| Compound | Space group | Functional | Result |
|---|---|---|---|
| Mn₂O(PO₄) | No. 15 | r2SCAN+U | EFG Vzz (P) 2.32 ×10²¹ V/m²; EFG asymmetry (P) 0.47 |
| BaAu₂Bi₂ | No. 129 | r2SCAN+rVV10 | EFG Vzz (Ba) 0.81 ×10²¹ V/m²; EFG asymmetry (Ba) 0.00; absolute value of the nuclear quadrupole coupling constant of barium 4.63 MHz; highest-frequency Ba NQR line 2.31 MHz |
| HoPdSn | Pnma | r2SCAN | EFG Vzz (Pd) 4.70 ×10²¹ V/m²; EFG asymmetry (Pd) 0.26; absolute value of the nuclear quadrupole coupling constant of palladium 75.0 MHz; highest-frequency Pd NQR line 22.2 MHz; EFG Vzz (Sn) 11.8 ×10²¹ V/m²; EFG asymmetry (Sn) 0.01 |
| BiMg2RhO6 | R3 | r2SCAN | EFG Vzz (Bi) 4.62 ×10²¹ V/m²; EFG asymmetry (Bi) 0.00; absolute value of the nuclear quadrupole coupling constant of bismuth 47.2 MHz; highest-frequency Bi NQR line 7.87 MHz; EFG Vzz (Rh) -1.95 ×10²¹ V/m²; EFG asymmetry (Rh) 0.00 |
| CsVSe₃ | No. 20 | r2SCAN+rVV10 | EFG Vzz (Cs) 2.41 ×10²¹ V/m²; EFG asymmetry (Cs) 0.78; absolute value of the nuclear quadrupole coupling constant of cesium 0.200 MHz; highest-frequency Cs NQR line 0.040 MHz; EFG Vzz (V) -3.08 ×10²¹ V/m²; EFG asymmetry (V) 0.65 |
| Sr₂AgO₂F₂ | No. 139 | r2SCAN | EFG Vzz (O) 15.2 ×10²¹ V/m²; EFG asymmetry (O) 0.10; absolute value of the nuclear quadrupole coupling constant of oxygen 9.40 MHz; highest-frequency O NQR line 2.81 MHz; EFG Vzz (F) -0.17 ×10²¹ V/m²; EFG asymmetry (F) 0.00 |
| CsCrP₂O₂Se₄S | No. 5 | r2SCAN+rVV10 | EFG Vzz (Cs) 6.37 ×10²¹ V/m²; EFG asymmetry (Cs) 0.45; absolute value of the nuclear quadrupole coupling constant of cesium 0.528 MHz; highest-frequency Cs NQR line 0.111 MHz; EFG Vzz (Cr) -3.97 ×10²¹ V/m²; EFG asymmetry (Cr) 0.55 |
| MnZnSn₄ | No. 140 | r2SCAN | EFG Vzz (Mn) 1.09 ×10²¹ V/m²; EFG asymmetry (Mn) 0.00; absolute value of the nuclear quadrupole coupling constant of manganese 8.68 MHz; highest-frequency Mn NQR line 2.60 MHz; EFG Vzz (Zn) -3.63 ×10²¹ V/m²; EFG asymmetry (Zn) 0.00 |
| Pd₂CuSn | No. 123 | r2SCAN | EFG Vzz (Pd) -7.79 ×10²¹ V/m²; EFG asymmetry (Pd) 0.46; absolute value of the nuclear quadrupole coupling constant of palladium 124 MHz; highest-frequency Pd NQR line 35.9 MHz; EFG Vzz (Cu) -4.89 ×10²¹ V/m²; EFG asymmetry (Cu) 0.00 |
| Cs₂FeCl₅ | No. 14 | r2SCAN+U+rVV10 | EFG Vzz (Fe) -1.02 ×10²¹ V/m²; EFG asymmetry (Fe) 0.51 |
| Bi₃Mn₄O₁₂(NO₃) | No. 149 | r2SCAN+U+rVV10 | EFG Vzz (N) -0.132 ×10²¹ V/m²; EFG asymmetry (N) 0.07; absolute value of the nuclear quadrupole coupling constant of nitrogen 0.065 MHz; highest-frequency N NQR line 0.050 MHz |
| NbNi₆Te₂ | No. 107 | r2SCAN | EFG Vzz (Nb) 0.51 ×10²¹ V/m²; EFG asymmetry (Nb) 0.00; absolute value of the nuclear quadrupole coupling constant of niobium 3.92 MHz; highest-frequency Nb NQR line 0.654 MHz |
| CaAg2GeF8 | P2/m | r2SCAN | EFG Vzz (Ag) 8.26 ×10²¹ V/m²; EFG asymmetry (Ag) 0.32; EFG Vzz (Ca) -6.11 ×10²¹ V/m²; EFG asymmetry (Ca) 0.91; absolute value of the nuclear quadrupole coupling constant of calcium 6.03 MHz; highest-frequency Ca NQR line 1.18 MHz |
| YbYAgS₃ | No. 12 | r2SCAN | EFG Vzz (Ag) -7.14 ×10²¹ V/m²; EFG asymmetry (Ag) 0.12; EFG Vzz (Y) -1.18 ×10²¹ V/m²; EFG asymmetry (Y) 0.15 |
| LiRaFeF₆ | No. 149 | r2SCAN+U | EFG Vzz (Li) -0.028 ×10²¹ V/m²; EFG asymmetry (Li) 0.00; absolute value of the nuclear quadrupole coupling constant of lithium 0.027 MHz; highest-frequency Li NQR line 0.013 MHz; EFG Vzz (Ra) -17.5 ×10²¹ V/m²; EFG asymmetry (Ra) 0.00 |
| Sc₃Pt₃Al₂ | No. 193 | r2SCAN | EFG Vzz (Sc) 2.33 ×10²¹ V/m²; EFG asymmetry (Sc) 0.67; absolute value of the nuclear quadrupole coupling constant of scandium 12.4 MHz; highest-frequency Sc NQR line 2.53 MHz; EFG Vzz (Al) -0.14 ×10²¹ V/m²; EFG asymmetry (Al) 0.00 |
| Sr₂Rh₄InGe₃ | No. 115 | r2SCAN | EFG Vzz (Sr) 2.24 ×10²¹ V/m²; EFG asymmetry (Sr) 0.09; absolute value of the nuclear quadrupole coupling constant of strontium 16.5 MHz; highest-frequency Sr NQR line 2.75 MHz; EFG Vzz (In) -4.29 ×10²¹ V/m²; EFG asymmetry (In) 0.00 |
| CsRbAu₄P₂ | No. 119 | r2SCAN+rVV10 | EFG Vzz (Cs) 8.42 ×10²¹ V/m²; EFG asymmetry (Cs) 0.00; absolute value of the nuclear quadrupole coupling constant of cesium 0.699 MHz; highest-frequency Cs NQR line 0.150 MHz; EFG Vzz (Rb) 3.91 ×10²¹ V/m²; EFG asymmetry (Rb) 0.00 |
| Ag₂S | No. 129 | r2SCAN | EFG Vzz (Ag) -16.3 ×10²¹ V/m²; EFG asymmetry (Ag) 0.04; EFG Vzz (S) -1.41 ×10²¹ V/m²; EFG asymmetry (S) 0.00; absolute value of the nuclear quadrupole coupling constant of sulfur 2.37 MHz; highest-frequency S NQR line 1.19 MHz |
| MgV₂Pd₈ | No. 12 | r2SCAN | EFG Vzz (Mg) -0.51 ×10²¹ V/m²; EFG asymmetry (Mg) 0.43; absolute value of the nuclear quadrupole coupling constant of magnesium 2.47 MHz; highest-frequency Mg NQR line 0.716 MHz; EFG Vzz (V) 1.48 ×10²¹ V/m²; EFG asymmetry (V) 0.31 |
| InAlSb₂ | No. 115 | r2SCAN+rVV10 | EFG Vzz (In) -1.79 ×10²¹ V/m²; EFG asymmetry (In) 0.00; absolute value of the nuclear quadrupole coupling constant of indium 33.4 MHz; highest-frequency In NQR line 5.57 MHz; EFG Vzz (Al) 0.42 ×10²¹ V/m²; EFG asymmetry (Al) 0.00 |
| La₂FeNiSi₄ | No. 38 | r2SCAN | EFG Vzz (Fe) 1.53 ×10²¹ V/m²; EFG asymmetry (Fe) 0.91; EFG Vzz (Ni) -0.98 ×10²¹ V/m²; EFG asymmetry (Ni) 0.20; absolute value of the nuclear quadrupole coupling constant of nickel 3.86 MHz; highest-frequency Ni NQR line 1.94 MHz |
| YNi₄In | No. 216 | r2SCAN | EFG Vzz (Y) 0.00 ×10²¹ V/m²; EFG Vzz (Ni) -3.39 ×10²¹ V/m²; EFG asymmetry (Ni) 0.00; absolute value of the nuclear quadrupole coupling constant of nickel 13.3 MHz; highest-frequency Ni NQR line 6.64 MHz; EFG Vzz (In) 0.00 ×10²¹ V/m² |
| LaFe₄Al₈ | No. 139 | r2SCAN | EFG Vzz (La) 10.7 ×10²¹ V/m²; EFG asymmetry (La) 0.14; absolute value of the nuclear quadrupole coupling constant of lanthanum 53.3 MHz; highest-frequency La NQR line 11.4 MHz; EFG Vzz (Fe) -3.40 ×10²¹ V/m²; EFG asymmetry (Fe) 0.61 |